## CO(ads) on Ru(10-11), supercell area of 0.93 nm²
rev-vdW-DF2 results
remark: a forced packing, past saturation
φ (coverage 16.2 nm⁻²): 7.29 eV
average QTAIM (Bader) charge per adsorbate at 16.2 nm⁻²: -0.22 e